Computed values

According to DFT-PBEsol, trigonal Ge2V2Te5 (space group P-3m1, trigonal) (P-3m1 order with 43% unlike pairs) (remark: doubtful: it includes the strain energy of another functional's geometry) has a configurational energy relative to the ordered P-3m1 structure containing 29% unlike pairs of -11.22 meV per atom.